First-principles data

Within DFT-r2SCAN, the recoil ejection of H2O from the surface of reconstructed amorphous SiO<sub>2</sub> surface with free OH, with 2.8 HCl/nm² added (0 K, 1.45 nm² cell, kick of H<sub>2</sub>O as one unit along the outward surface normal, not covalently bound, O 0.83 Å beneath the topmost atom) (remark: a learned potential made the glass) is found to have an average intra-group O-H bond length before the kick of 0.97 angstrom, a O-H distance at its nearest contact with the surface (before the kick) of 1.50 Å, a net Bader charge on the group before the kick of 0.04 e and a q<sub>Bader</sub> of the kicked O (before the kick) of -1.30 e.